* product complex for the gas-phase protonolysis reaction PtCl₂(CO)₂ + HCOOH → Pt(HCOO)Cl(CO)₂ + HCl, singlet: ωB97X-D3(BJ) r(H–Cl) for the bond made in the reaction 1.31 Å, Mayer bond order (MBO) of the H–Cl bond created during the reaction 0.91